gaseous Y(NH2)3, name: triamidoyttrium by ωB97M-V//ωB97X-D3(BJ) (remark: not checked against measurements) -> vertical IE 8.73 eV, adiabatic ionization energy 8.08 eV, adiabatic electron affinity (AEA) 0.12 eV, negative-ion vertical detachment energy 0.38 eV
IGZO in P2/m, point defect Se(O), Ga and Zn ordered in rows, charge +1, spin 1/2, on the O site with 2 Ga and 2 Zn at a mean 2.03 Å, about Cs symmetry, nucleus: In with 6 O at 2.12 to 2.27 Å, 3.44 Å from the atom with the most spin by HSE06 hybrid DFT (remark: this charge is never the stable one) -> quadrupolar coupling constant C_Q of ¹¹⁵In 176 MHz, η 0.80, spin density integrated over the atom's Voronoi cell -0.001 electrons, spin-up minus spin-down s occupation in the atom's PAW sphere -0.001 electrons, p-orbital spin population in the atom's PAW sphere -0.002 electrons
K3Au5Pb in Imma, r2SCAN structure, axes a < c < b by HSE06 + Boltzmann transport with a constant mean free path (remark: not checked against measurements) -> orbital magnetoresistance with the field perpendicular to the current (three-axis average, field × mean free path = 100 T nm) 4.3 %, orbital magnetoresistance with the field perpendicular to the current (three-axis average, field × mean free path = 1000 T nm) 100 %, relative resistivity change from orbital motion in a longitudinal magnetic field, averaged over three axes at Bℓ = 100 T nm 2.3 %, relative resistivity change from orbital motion in a longitudinal magnetic field, averaged over three axes at Bℓ = 1000 T nm 37 %
CH3F adsorbed on hydroxylated monoclinic ZrO2(-111), with 4.5 bridging OH per nm², coverage 0.75 per nm², intact by r2SCAN+rVV10 -> adsorbate charge state from Bader charge analysis (net charge, electron gain negative) -0.01 e, vacuum energy level shift on adsorption -0.34 eV
hydrogenated a-Si containing 10 atomic percent hydrogen (represented by H12Si108), reaction Si-H + HF → Si-F + H2 of one molecule with one Si-H bond, at one 1.49 Å bond picked for a low transition state, with the attacked Si bonded to H at 1.49, H at 1.49, Si at 2.30 and Si at 2.30 Å, and the leaving H to Si at 1.49 Å, the 1st of 2 such by rev-vdW-DF2 on r2SCAN+rVV10 geometries (remark: barely checked against measurements; a learned potential made the glass; other bonds change too; probably about 0.2 eV too low, to judge by coupled cluster on molecules; the highest of 2 saddles) -> activation energy E_a from the lowest-energy pre-reaction state at the bond 1.34 eV
rock salt AlN with Ca on 4.17% of the cation sites and Hf on 4.17% of the cation sites, stress-free, one quasi-random Al44Ca2Hf2N48 cell by r2SCAN+rVV10 (remark: this method missed its lab check) -> ΔE relative to wurtzite 294.1 meV per formula unit
wet-etch step in which aqueous OH⁻ breaks the Ge-Si bond of the SiGe cluster model GeH(GeH3)2-SiH3, direct mechanism with no adduct intermediate, 3 additional explicit waters, etchant concentration 1 mol/L by ωB97M-V/SMD//B3LYP-D4 (remark: this method missed its lab check; ωB97M-V's barriers for Ge and SiGe are far above those from measured etch rates) -> Δ‡G at 25 °C (greatest increase from the reactants or any preceding local minimum) 124.8 kJ/mol, base-10 logarithm of the per-bond Eyring rate in s⁻¹ at 25 °C and an etchant concentration of 1 mol L⁻¹ -9.1, log_10 of the per-bond second-order Eyring rate constant (M⁻¹ s⁻¹) at 25 °C in the dilute limit -9.1
SiO2 film on the Si(111) substrate, Si atom (bonded to 3 O at 1.62 to 1.64 Å and 1 Si at 2.38 Å; 1.4 Å from the defect's centre; 3.7 Å into the amorphous SiO2 from the interface) at an O vacancy (charge 0; 5.1 Å into the amorphous SiO2 from the interface) in a stack by HSE06 ΔSCF (remark: atoms' shifts narrowly missed their lab check; one small model of the interface; the frozen core made Si's shifts 12% too large in test molecules) -> Si 2p BE shift vs. the same atom without the defect -0.60 eV
interstitial O near the interface of SiO2 on Si3N4, 3.2 Å into the amorphous Si3N4 from interface 1, bonded to 2 Si at charge 0, bonded to 2 Si at charge -2, Fermi level at the VBM of amorphous Si3N4, against O2 molecules by r2SCAN meta-GGA (remark: one site in one model; not checked against measurements) -> formation energy of the 0 charge state -3.33 eV
wurtzite AlN alloyed with In and Lu at 4.17% and 4.17% of the cation sites, respectively, fully relaxed, single Al44In2Lu2N48 SQS by r2SCAN meta-GGA (remark: the same calculation in r2SCAN+rVV10 missed its lab check) -> electromechanical coupling coefficient k_t² 7.1 %
zinc-blende boron phosphide, point defect C(P), charge -1, defect conc. 1E20 cm-3, w/o free-carrier scattering by PBEsol (partly with r2SCAN force constants) + T-matrix and Boltzmann transport (remark: the same calculation in r2SCAN missed its lab check on dopants that give free carriers; from a small supercell, whose images affect the defect strongly) -> relative lowering of the 300 K lattice thermal conductivity 25 %, added lattice thermal resistivity Δ(1/κ_L) at 300 K 0.67 m K/kW
amorphous In-Ga oxide (In:Ga = 1:5), O atom (bonded to 2 In and 1 Ga; 3.59 Å from the defect) at interstitial H (charge -1; as a hydroxyl; nearest metals Ga at 2.5 Å, Ga at 2.5 Å, Ga at 2.7 Å, Ga at 3.0 Å and Ga at 3.1 Å) by LAK on r2SCAN geometries (remark: such values missed their lab check; a learned potential made the glass; metals trap two of the electrons, and in HSE06 such forms are almost never as stable as charge +1; includes a lasting rearrangement of the glass) -> ¹⁷O quadrupole coupling constant (C_Q) 4.61 MHz
HfF4 on mono-Cl-terminated Si(100)-(2×1), both dimer atoms carrying one Cl each, non-dissociative adsorption, θ = 0.85 nm⁻² by r2SCAN+rVV10 (remark: at best metastable, as a reacted form is lower in r2SCAN+rVV10) -> min. d(Hf–Cl), adsorbate Hf to surface Cl 2.92 Å, largest change in hafnium-fluorine bond length on adsorption 0.079 Å
indium phosphide in F-43m, intrinsic stacking fault (ISF) on (111), p = 10×10²⁰ cm⁻³ by PBEsol on r2SCAN geometries (remark: not checked against measurements) -> fault energy per unit area 19.5 mJ/m²
Si-N bond breaking by H3PO4(aq) in a cluster model of polysilazane or H-rich silicon nitride (SiH2(NH2)-NHSiH3), microsolvated by 3 extra waters, 1 mol/L etchant, associative route by ωB97M-V/SMD//B3LYP-D4 (remark: this method missed its lab check; no saddle was found, so a constrained structure stands in for it) -> third-step (Si–N bond scission) transition-state electronic energy relative to the reactants at infinite separation -74.8 kJ/mol
amorphous In-Ga-Zn oxide (In:Ga:Zn = 3:1:1), In atom (with a share of the trapped electrons; neighbours O at 2.16, 2.17, 2.23 and 2.28 Å; nearest metal In at 2.88 Å; 1.66 Å from the defect) at an O vacancy (charge 0; the missing O was bonded to 3 In; nearest metals In at 1.7 Å, In at 1.8 Å, In at 2.2 Å, In at 3.2 Å and Ga at 3.6 Å) by r2SCAN meta-GGA (remark: a learned potential made the glass) -> increase in s-electron count within the atomic sphere relative to the same atom without the defect 0.12